Simulation summary

dielectric-dependent range-separated hybrid r²SCAN gives Sn adatom on a freestanding InSe monolayer (remark: such values missed their lab check) a trap level E_t − E_v (-1/0) of 2.87 eV, a trap depth E_c − E_t (-1/0) of 0.31 eV and a vacuum-referenced (0/-1) charge transition level of -4.08 eV.

DD-r²SCAN predicts that B at a substitutional site next to the Mn interstitial in c-silicon (total magnetic moment 5 μB for q = +1 and 4 μB for q = 0) has a trap level E_t − E_v (0/+1) of 0.68 eV and a trap depth E_c − E_t (0/+1) of 0.47 eV.

rev-vdW-DF2 predicts that the band of the Si-O stretch of OH bonded to Hf and Si (one mode per cell) at the reacting site before the step O-HfCl3* + glycol → O-HfCl2(OCH2CH2OH)* + HCl (earlier: HfCl4 binds at O-H and loses Cl as HCl) on α-cristobalite SiO2(101) slab bearing 4.9 single silanols (≡Si-OH) per square nanometer of surface (in-plane cell area of 1.6 nm²) has a mean length of the bonds involved in the stretch of 1.688 Å.

r²SCAN predicts that Pd-segregated Cu(111)/3C-SiC(-1-1-1) coincidence interface, C-terminated (one solute atom per 0.72 nm², with SiC strained -1.4% and -1.4% to fit a 13:9 surface-cell match at 13.9° rotation) (remark: not checked against measurements; an idealized interface, with no sites tried inside the SiC; includes a transfer of charge that parted faces wouldn't have) has a ΔE_seg^s, bulk Cu substitutional site → SiC fracture surface (negative if segregation is favored) of 0.90 eV.

PW6B95-D3(BJ)//ωB97X-D3(BJ) gives the gas-phase proton-transfer reaction MoOClI3 + HI → MoOI4 + HCl (remark: the same calculation in ωB97M-V missed its lab check on activation energies; part of the path wasn't followed, so the barrier may be higher) a H(TS) − H(separated reactants) at 298 K on the singlet (S = 0) surface of 26.6 kJ/mol.

r²SCAN+rVV10 predicts that a single Nb adatom on suspended single-layer 1H-MoS2 in which one vertical S pair is replaced by O (remark: not checked against measurements; a trap on the path costs more to leave) has a cross-layer diffusion barrier starting at the landing site of 2.09 eV.

HSE06 on r²SCAN geometries gives an O atom (bonded to 1 In, 1 Ga and 1 Zn at 1.82 to 2.04 Å) in a-In–Ga–Zn–O with cation ratio In:Ga:Zn = 3:1:1 (pristine structure from quench run 5) (remark: such values missed their lab check; a learned potential made the glass) a ¹⁷O quadrupole coupling C_Q (eQV_zz/h) of 5.39 MHz.

rev-vdW-DF2 predicts that an ordered monolayer of the thiol C4H10S (R-SH → RS* + ½ H2, R = butyl) on clean Pd(111) (remark: this kind of calculation missed its lab check; r2SCAN+rVV10's magnetism here may be an artefact) has a packing density with the lowest energy per molecule among 3.81, 4.36 and 5.09 of 3.81 molecules/nm².